Relaxed structures from a DFT study of an extra N atom in amorphous Al60Ti40

They can include metastable forms, forms that only their symmetry keeps from distorting, and reference structures, such as a clean host or a free molecule. Many lattices were held, and may come from another functional. Learned potentials proposed many of the starting structures, and made any amorphous part.

A cell of the glass with one added N atom (60 Al, 1 N and 40 Ti atoms), relaxed in r2SCAN:
101
Lattice="11.798 0.0492 0.2584 0.0473 12.0087 0.0142 0.26 0.0121 11.5591" pbc="T T T"
Ti 3.647 11.801 0.094
Ti 2.155 7.681 0.368
Al 6.156 10.492 0.532
Al 0.648 0.37 0.719
Ti 4.777 3.043 0.855
Al 11.681 5.907 0.862
Ti 2.355 4.699 1.053
Ti 8.533 9.349 1.336
Al 6.197 7.765 1.356
Al 10.961 8.302 1.639
Al 1.162 9.842 1.599
N 4.247 4.908 1.664
Al 8.594 6.717 1.707
Al 9.69 4.391 1.758
Al 3.924 9.701 1.903
Al 2.437 2.086 2.114
Ti 6.171 5.114 2.101
Al 7.945 11.885 2.159
Al 10.523 1.924 2.309
Ti 7.578 2.486 2.312
Ti 10.58 11.172 2.409
Ti 5.021 0.558 2.454
Al 3.805 6.802 2.453
Ti 0.476 4.017 2.799
Ti 1.061 6.839 2.872
Al 2.386 11.654 2.931
Al 6.384 9.977 3.148
Ti 3.358 4.22 3.53
Ti 10.245 6.54 3.749
Al 8.091 4.876 3.827
Ti 2.407 8.885 3.894
Ti 7.485 7.551 3.982
Al 5.544 2.838 4.06
Al 8.813 10.069 4.066
Ti 0.235 1.154 4.187
Al 11.398 9.248 4.151
Al 9.321 0.867 4.37
Ti 10.304 3.497 4.646
Al 4.95 8.146 4.632
Al 4.308 10.762 4.593
Ti 6.58 0.438 4.705
Al 5.604 5.566 4.707
Ti 3.293 1.36 4.891
Al 2.712 6.528 5.052
Al 0.184 5.584 5.203
Al 1.423 10.867 5.407
Al 7.783 2.87 5.521
Al 1.374 3.26 5.506
Ti 6.778 9.746 5.829
Al 9.427 8.223 6.019
Ti 0.638 8.225 6.108
Al 3.935 3.787 6.248
Ti 9.131 5.459 6.212
Ti 10.349 10.94 6.203
Ti 6.886 7.185 6.626
Ti 3.281 8.9 6.641
Al 0.618 0.95 6.949
Ti 9.749 1.712 6.877
Al 5.058 11.662 6.858
Al 6.393 4.604 7.113
Al 4.362 6.334 7.079
Al 7.837 11.905 7.081
Al 11.212 3.958 7.397
Ti 6.052 2.057 7.476
Ti 1.817 5.525 7.509
Al 3.17 1.703 7.756
Al 11.097 6.567 7.846
Al 1.1 10.282 8.048
Al 8.077 9.462 8.05
Al 5.438 8.874 8.187
Ti 8.628 3.91 8.488
Al 10.598 9.146 8.459
Al 8.649 6.68 8.725
Al 10.566 11.772 8.842
Al 1.325 3.267 8.908
Al 3.589 11.278 8.948
Ti 4.056 4.23 9.032
Al 6.039 6.264 9.131
Al 3.272 7.344 9.224
Al 8.125 1.296 9.27
Ti 6.241 11.19 9.412
Al 10.711 2.307 9.456
Ti 0.61 7.753 9.545
Ti 1.193 0.587 9.655
Al 4.882 1.544 9.852
Ti 10.77 5.076 10.02
Al 6.485 3.584 10.075
Al 1.827 5.442 10.221
Ti 7.186 8.384 10.353
Al 8.692 10.588 10.43
Al 2.105 9.977 10.53
Al 4.63 9.06 10.802
Al 9.897 7.726 10.863
Al 2.762 2.402 11.031
Ti 7.816 5.683 11.125
Al 8.918 3.146 11.227
Ti 11.322 10.191 11.178
Ti 4.843 6.091 11.456
Ti 10.026 0.611 11.561
Al 6.814 1.091 11.662
Ti 11.979 3.138 11.739

A cell of the glass after its guest was taken out (60 Al and 40 Ti atoms), relaxed in r2SCAN:
100
Lattice="11.798 0.0492 0.2584 0.0473 12.0087 0.0142 0.26 0.0121 11.5591" pbc="T T T"
Ti 2.187 7.687 0.411
Al 6.163 10.476 0.534
Al 0.658 0.402 0.751
Ti 4.828 3.003 0.876
Al 11.813 5.862 0.861
Ti 2.617 4.757 1.163
Al 6.168 7.755 1.381
Ti 8.547 9.334 1.373
Al 10.988 8.243 1.606
Al 1.155 9.847 1.586
Al 9.746 4.431 1.716
Al 8.521 6.694 1.727
Al 3.915 9.7 1.909
Al 2.521 2.114 2.124
Ti 5.933 5.085 2.076
Ti 7.568 2.535 2.217
Al 7.965 11.905 2.155
Al 10.5 1.939 2.285
Ti 5.026 0.47 2.418
Ti 10.603 11.167 2.423
Al 3.821 6.839 2.562
Ti 0.505 4 2.756
Ti 1.069 6.829 2.89
Al 2.361 11.67 2.925
Al 6.38 9.997 3.162
Ti 3.218 4.224 3.68
Al 8.008 4.899 3.734
Ti 10.218 6.528 3.74
Al 5.485 2.873 3.887
Ti 2.376 8.92 3.901
Ti 7.472 7.588 3.997
Al 11.354 9.206 4.128
Al 8.802 10.112 4.085
Ti 0.255 1.236 4.156
Al 9.326 0.872 4.361
Ti 10.259 3.523 4.595
Al 4.296 10.773 4.601
Ti 6.551 0.469 4.7
Al 5.537 5.588 4.679
Al 4.934 8.178 4.688
Ti 3.301 1.368 4.884
Al 2.675 6.622 5.114
Al 0.2 5.572 5.185
Al 7.734 2.885 5.449
Al 1.395 10.904 5.394
Al 1.38 3.246 5.598
Ti 6.774 9.753 5.843
Al 9.419 8.23 6.023
Ti 0.606 8.249 6.104
Ti 9.103 5.464 6.157
Ti 10.362 10.938 6.21
Al 3.97 3.759 6.274
Ti 6.891 7.186 6.615
Ti 3.252 8.933 6.683
Ti 9.709 1.734 6.855
Al 5.061 11.672 6.865
Al 0.577 0.955 6.968
Al 6.404 4.603 7.07
Al 4.364 6.33 7.08
Al 7.835 11.899 7.068
Al 11.195 3.965 7.386
Ti 6.08 2.059 7.486
Ti 1.816 5.521 7.52
Al 3.172 1.677 7.749
Al 11.094 6.557 7.834
Al 1.083 10.285 8.048
Al 8.075 9.463 8.066
Al 5.439 8.848 8.191
Ti 8.645 3.912 8.457
Al 10.593 9.121 8.489
Al 8.663 6.675 8.734
Al 1.344 3.259 8.891
Al 3.577 11.256 8.938
Al 10.558 11.765 8.852
Ti 4.118 4.209 9.023
Al 6.071 6.242 9.097
Al 3.265 7.347 9.231
Al 8.157 1.287 9.256
Al 10.73 2.299 9.426
Ti 6.239 11.175 9.409
Ti 0.59 7.683 9.602
Ti 1.213 0.596 9.68
Al 4.867 1.523 9.85
Ti 10.822 5.075 10.028
Al 6.533 3.52 10.07
Al 1.932 5.376 10.278
Ti 7.179 8.367 10.375
Al 2.094 9.938 10.51
Al 8.681 10.583 10.463
Al 4.626 9.076 10.799
Al 9.873 7.696 10.891
Al 2.792 2.471 11.05
Ti 7.766 5.646 11.143
Al 8.973 3.156 11.195
Ti 11.316 10.182 11.195
Ti 4.874 6.1 11.402
Ti 10.05 0.608 11.551
Al 6.855 1.057 11.626
Ti 3.873 11.799 11.648
Ti 11.989 3.123 11.713

A cell of the glass with one added N atom (60 Al, 1 N and 40 Ti atoms), relaxed in r2SCAN:
101
Lattice="11.6232 -0.1235 -0.0009 -0.1249 11.9478 0.0285 -0.003 0.0276 11.9015" pbc="T T T"
Al 3.678 2.129 0.149
N 6.979 2.95 0.106
Ti 9.926 6.221 0.109
Al 4.932 6.318 0.062
Al 8.471 1.679 0.71
Al 0.85 5.159 0.811
Al 7.474 4.639 1.037
Al 1.168 2.409 1.132
Ti 2.09 9.693 1.305
Ti 3.363 4.38 1.385
Al 4.035 11.879 1.425
Al 4.847 8.96 1.453
Ti 7.865 9.033 1.619
Al 0.513 11.761 1.637
Ti 5.863 2.329 1.683
Al 2.889 7.131 1.694
Al 10.827 8.746 1.789
Al 9.558 11.226 1.764
Al 6.709 11.602 1.914
Al 10.199 4.543 2.404
Ti 10.516 1.732 2.589
Ti 5.771 6.423 2.611
Al 8.846 6.723 2.658
Al 3.282 2.061 2.882
Ti 0.462 6.679 3.031
Ti 0.967 3.83 3.38
Al 3.612 10.519 3.603
Al 7.866 1.584 3.659
Al 5.022 3.736 3.683
Al 6.063 9.597 3.702
Ti 7.596 4.54 3.831
Al 3.103 5.516 3.869
Al 1.604 8.878 3.881
Ti 11.437 10.641 4.013
Al 1.033 1.322 4.14
Ti 8.352 10.72 4.172
Ti 5.383 0.817 4.263
Ti 4.055 7.919 4.263
Al 10.099 8.365 4.36
Al 9.625 3.17 4.809
Ti 7.453 7.646 4.811
Ti 10.215 5.714 4.869
Al 10.098 0.649 4.966
Al 5.495 5.643 5.271
Al 3.011 0.157 5.489
Ti 2.94 3.104 5.527
Al 1.138 5.205 5.545
Ti 6.429 3.085 5.947
Ti 0.552 7.672 6.092
Ti 5.078 10.561 6.096
Ti 0.139 2.937 6.335
Al 2.852 9.207 6.337
Ti 7.498 0.599 6.411
Al 7.923 5.566 6.38
Ti 10.037 10.227 6.399
Al 0.675 0.103 6.463
Al 3.231 6.333 6.62
Al 5.4 7.838 6.629
Al 7.511 9.802 6.598
Al 9.509 7.564 6.89
Al 4.76 1.242 6.967
Al 10.049 0.911 7.425
Ti 8.836 3.279 7.431
Al 10.908 5.275 7.417
Al 0.678 9.721 7.663
Al 4.359 3.932 7.863
Al 2.031 1.908 8.015
Ti 1.781 4.619 8.191
Ti 2.911 11.328 8.301
Al 6.742 4.808 8.535
Ti 7.269 7.905 8.486
Al 6.648 2.159 8.651
Al 4.564 9.179 8.678
Al 2.049 7.502 8.793
Al 6.403 11.174 8.854
Al 9.118 10.126 8.994
Al 10.917 2.744 9.165
Al 9.152 5.785 9.162
Ti 4.77 6.582 9.226
Ti 10.9 7.901 9.243
Ti 0.008 11.868 9.159
Ti 8.786 0.834 9.64
Al 4.081 1.552 9.606
Al 0.062 5.482 10.121
Al 1.411 9.796 10.138
Ti 1.657 3.094 10.548
Ti 8.2 3.461 10.463
Al 2.804 5.533 10.71
Ti 5.296 3.844 10.773
Al 7.164 6.198 10.76
Al 4.269 10.907 10.802
Al 8.728 8.361 10.882
Ti 6.092 8.8 10.938
Ti 3.393 8.394 11.06
Ti 1.963 0.229 11.169
Ti 6.286 1.041 11.204
Ti 10.749 10.142 11.376
Ti 10.866 0.965 11.535
Al 8.031 10.929 11.473
Al 0.716 7.773 11.759
Al 10.521 3.529 11.867

A cell of the glass after its guest was taken out (60 Al and 40 Ti atoms), relaxed in r2SCAN:
100
Lattice="11.6232 -0.1235 -0.0009 -0.1249 11.9478 0.0285 -0.003 0.0276 11.9015" pbc="T T T"
Al 3.726 2.161 0.139
Al 4.903 6.343 0.065
Ti 9.956 6.265 0.098
Al 8.456 1.694 0.703
Al 0.831 5.166 0.819
Al 7.603 4.556 1.033
Al 1.172 2.407 1.134
Ti 2.095 9.717 1.304
Ti 3.35 4.41 1.38
Al 4.848 8.964 1.45
Al 4.061 11.893 1.414
Ti 7.877 9.019 1.618
Al 0.495 11.768 1.631
Ti 5.923 2.352 1.666
Al 2.881 7.155 1.702
Al 10.822 8.736 1.783
Al 9.539 11.256 1.75
Al 6.718 11.605 1.92
Al 10.228 4.554 2.425
Ti 10.523 1.748 2.614
Ti 5.781 6.403 2.601
Al 8.818 6.688 2.648
Al 3.294 2.059 2.862
Ti 0.472 6.697 3.052
Ti 0.991 3.817 3.389
Al 3.64 10.527 3.594
Al 7.882 1.559 3.653
Al 5.022 3.735 3.659
Al 6.074 9.588 3.701
Ti 7.595 4.51 3.814
Al 3.097 5.519 3.873
Al 1.626 8.897 3.883
Ti 11.419 10.619 3.99
Al 1.042 1.302 4.132
Ti 5.397 0.826 4.237
Ti 8.361 10.708 4.182
Ti 4.063 7.916 4.263
Al 10.092 8.34 4.351
Ti 7.457 7.64 4.816
Al 9.561 3.136 4.881
Ti 10.227 5.682 4.873
Al 10.114 0.633 4.981
Al 5.502 5.633 5.272
Al 3.024 0.151 5.481
Ti 2.934 3.095 5.499
Al 1.145 5.19 5.561
Ti 6.444 3.084 5.932
Ti 0.562 7.668 6.083
Ti 5.088 10.563 6.101
Ti 0.132 2.921 6.329
Al 2.861 9.207 6.339
Ti 7.514 0.613 6.436
Al 7.938 5.537 6.361
Ti 10.047 10.197 6.39
Al 0.679 0.082 6.455
Al 3.228 6.345 6.611
Al 5.411 7.836 6.627
Al 7.518 9.808 6.613
Al 9.514 7.538 6.897
Al 4.767 1.248 6.951
Al 10.911 5.256 7.429
Al 10.054 0.892 7.452
Ti 8.819 3.263 7.502
Al 0.681 9.712 7.668
Al 4.373 3.959 7.775
Al 2.011 1.904 8.001
Ti 1.806 4.62 8.207
Ti 2.932 11.328 8.305
Al 6.746 4.838 8.518
Ti 7.274 7.901 8.492
Al 6.59 2.207 8.683
Al 4.563 9.167 8.68
Al 2.043 7.507 8.785
Al 6.381 11.18 8.856
Al 9.129 10.161 8.991
Al 10.924 2.737 9.191
Al 9.153 5.769 9.197
Ti 4.754 6.57 9.234
Ti 0.031 11.867 9.164
Ti 10.895 7.906 9.259
Al 4.033 1.58 9.578
Ti 8.745 0.88 9.668
Al 0.063 5.476 10.124
Al 1.416 9.808 10.139
Ti 8.165 3.464 10.479
Ti 1.669 3.11 10.562
Ti 5.142 3.939 10.631
Al 2.761 5.579 10.728
Al 7.135 6.149 10.785
Al 4.271 10.887 10.81
Al 8.713 8.37 10.866
Ti 6.09 8.777 10.944
Ti 3.375 8.403 11.06
Ti 1.984 0.234 11.18
Ti 6.236 1.008 11.195
Ti 10.752 10.139 11.376
Ti 10.865 0.965 11.541
Al 8.024 10.924 11.468
Al 0.734 7.779 11.77
Al 10.479 3.538 11.886

A cell of the glass with one added N atom (60 Al, 1 N and 40 Ti atoms), relaxed in r2SCAN:
101
Lattice="11.991 -0.2437 -0.1009 -0.2432 12.0765 0.072 -0.0909 0.0735 11.3782" pbc="T T T"
Ti 5.158 1.479 0.129
Ti 6.54 4.7 0.058
Al 0.562 5.976 0.155
Ti 10.717 9.808 0.558
Al 7.896 9.492 0.74
Al 0.761 3.17 0.852
Ti 2.811 7.443 0.892
Al 1.339 9.663 1.143
Al 5.355 10.84 1.186
Al 3.113 0.058 1.322
Ti 5.665 7.902 1.316
Al 8.265 6.442 1.519
Ti 0.288 0.464 1.601
Al 7.534 0.728 1.831
Al 4.527 5.457 1.845
Ti 11.306 7.256 1.792
Ti 10.136 1.916 1.909
Al 8.275 3.765 2.031
Al 10.846 4.577 1.978
Ti 3.05 2.728 2.191
Al 5.737 2.98 2.259
Al 9.516 11.316 2.512
Ti 1.852 5.338 2.554
Al 3.7 9.75 2.832
Al 9.348 8.557 3.008
Al -0.198 10.146 3.201
Al 0.36 2.97 3.335
Al 1.569 7.981 3.26
Ti 7.096 10.293 3.308
Ti 5.251 0.272 3.384
Ti 6.68 5.236 3.63
Al 2.051 0.696 3.722
Al 6.839 7.788 3.718
Ti 4.17 7.322 3.792
Al 9.338 6.015 3.948
Al 11.217 0.599 4.184
Al 4.105 4.658 4.275
Ti 9.709 3.216 4.444
Al 11.838 5.227 4.353
Ti 8.423 0.394 4.505
Al 6.948 2.675 4.56
N 6.359 11.355 4.754
Ti 11.428 7.94 4.895
Ti 4.044 2.082 5.046
Al 9.764 10.182 4.984
Ti 1.944 3.668 5.31
Al 2.133 6.465 5.387
Al 2.584 9.091 5.477
Ti 5.406 9.635 5.523
Al 3.242 11.623 5.702
Al 0.253 10.654 5.82
Al 5.72 6.699 5.893
Ti 8.4 7.86 5.87
Ti 6.049 0.439 6.183
Al 11.602 2.587 6.296
Ti 7.846 4.887 6.285
Al 1.446 1.037 6.392
Al 10.319 6.021 6.437
Al 8.389 2.16 6.701
Ti 10.514 0.133 6.755
Al 8.031 10.476 6.762
Al 5.703 3.17 6.937
Ti 3.681 5.025 7.065
Al 0.737 5.156 7.233
Ti 10.416 8.811 7.441
Al 0.944 8.155 7.456
Ti 3.76 7.734 7.552
Al 3.968 10.322 7.821
Ti 3.855 1.142 7.901
Al 6.521 8.421 7.902
Al 2.171 3.12 8.087
Ti 10.178 3.797 8.175
Ti 1.372 10.954 8.217
Al 5.939 5.756 8.349
Ti 8.639 6.44 8.449
Al 6.237 11.082 8.415
Al 9.085 0.887 8.919
Ti 0.144 1.449 8.879
Al 6.362 1.561 8.918
Al 7.671 3.917 8.905
Al 11.233 6.192 8.974
Al 10.778 10.824 9.153
Al 2.03 6.468 9.41
Al 4.622 3.484 9.481
Ti 8.409 9.726 9.483
Al 0.498 4.078 9.783
Al 2.804 9.127 9.984
Ti 0.226 8.738 10.136
Al 3.689 11.573 10.172
Ti 5.441 9.409 10.307
Al 4.513 6.751 10.362
Ti 2.431 1.824 10.513
Al 7.16 7.304 10.518
Al 10.528 2.407 10.647
Al 0.781 11.522 10.741
Al 9.762 7.619 10.763
Al 6.936 11.833 10.753
Ti 9.4 4.898 10.902
Ti 7.896 2.363 11.057
Ti 9.769 -0.013 11.285
Ti 2.837 4.574 11.333

A cell of the glass with one added N atom (60 Al, 1 N and 40 Ti atoms), relaxed in r2SCAN:
101
Lattice="11.991 -0.2437 -0.1009 -0.2432 12.0765 0.072 -0.0909 0.0735 11.3782" pbc="T T T"
Ti 9.832 -0.051 -0.055
Ti 6.567 4.829 -0.012
Ti 5.158 1.452 0.109
Ti 3.135 4.447 0.082
Al 0.672 5.882 0.179
Ti 10.704 9.797 0.589
Al 7.849 9.589 0.778
Al 0.93 3.033 0.868
Ti 2.824 7.406 0.972
Ti 5.686 7.914 1.153
Al 5.358 10.805 1.242
Al 3.105 0.043 1.321
Al 1.387 9.694 1.299
Al 8.253 6.581 1.389
Ti 11.236 7.254 1.648
Ti 0.281 0.414 1.672
Al 10.929 4.491 1.743
Al 7.494 0.744 1.852
Ti 10.134 1.891 1.969
Al 8.335 3.879 1.995
Al 4.63 5.566 1.984
Al 5.808 3.132 2.051
Ti 3.132 2.627 2.298
Ti 2.005 5.204 2.545
Al 9.46 11.293 2.526
Al 9.193 8.575 3.014
Al 3.961 9.539 3.02
Al 11.726 9.855 3.183
Ti 5.124 0.46 3.325
Al 0.409 2.935 3.336
Al 1.435 7.875 3.317
Ti 6.818 5.385 3.586
Al 6.442 7.952 3.639
Ti 7.019 10.465 3.614
Al 2.058 0.569 3.73
Al 9.401 6.008 3.713
Al -0.118 5.687 4.037
Al 11.274 0.558 4.209
Ti 3.871 7.05 4.161
Ti 9.732 3.25 4.405
Al 4.409 4.425 4.356
Ti 8.54 0.592 4.471
Al 6.784 2.734 4.495
Ti 11.153 7.902 5.016
Al 9.696 10.258 4.96
Ti 1.882 4.03 5.166
Ti 3.798 2.032 5.293
Al 2.482 9.109 5.541
Ti 8.248 7.862 5.579
Ti 5.229 9.472 5.58
Al 3.377 11.541 5.637
Al 1.628 6.654 5.705
Al 5.797 6.579 5.921
Ti 6.08 0.51 6.021
Al 0.142 10.534 5.984
Al 7.974 4.783 6.162
Ti 10.659 5.535 6.24
Al 11.648 2.608 6.256
Al 1.426 0.912 6.358
Al 7.824 10.544 6.528
N 9.827 7.291 6.624
Al 8.375 2.136 6.698
Ti 10.522 0.143 6.795
Al 5.602 3.251 6.909
Ti 3.585 5.148 7.012
Al 0.865 4.96 7.493
Ti 3.775 7.712 7.543
Ti 10.291 8.957 7.519
Al 0.91 8.273 7.671
Al 2.325 2.906 7.796
Al 6.577 8.414 7.849
Al 3.885 10.251 7.877
Ti 3.969 0.922 7.965
Ti 8.739 6.49 8.234
Ti 10.257 3.687 8.257
Ti 1.339 10.972 8.328
Al 6.168 11.171 8.332
Al 5.884 5.746 8.388
Al 6.427 1.637 8.845
Ti 0.157 1.468 8.902
Al 7.694 3.968 8.865
Al 9.132 0.954 8.965
Al 11.31 6.103 9.037
Al 10.777 10.866 9.272
Al 4.609 3.456 9.448
Al 2.085 6.459 9.463
Ti 8.343 9.902 9.456
Al 0.779 3.928 9.809
Al 2.831 9.068 10.065
Ti 5.473 9.482 10.241
Al 3.652 11.513 10.25
Al 4.512 6.815 10.327
Al 7.189 7.38 10.342
Ti 0.29 8.653 10.342
Ti 2.508 1.8 10.441
Al 9.739 7.753 10.524
Al 10.579 2.499 10.726
Al 6.904 11.898 10.729
Ti 9.343 5.016 10.803
Al 0.799 11.511 10.833
Ti 7.897 2.428 11.065
